First-principles data

DFT (PBEsol) gives monoclinic hafnium zirconate(010) surface (P2₁/m) (slab thickness = 3.6 Å) an E_vac − E_CBM of 2.57 eV.
DFT (PBE) predicts that anatase titanium(IV) oxide(110) surface (I4₁/amd) (slab thickness = 5.4 Å) has an E_vac − E_CBM of 4.44 eV. In experiments on TiO2 (anatase, I41/amd), the electron affinity is 3.9 eV.
DFT-LDA predicts that a sheet of hexagonal MoSeTe (P6₃mc) (3-layer stack) (remark: doubtful) has an E_vac − E_CBM of 5.50 eV.
r2SCAN+D3(BJ) gives a sheet of rhombohedral cadmium dichloride (R3̄m) (3-layer stack) an E_vac − E_CBM of 4.08 eV.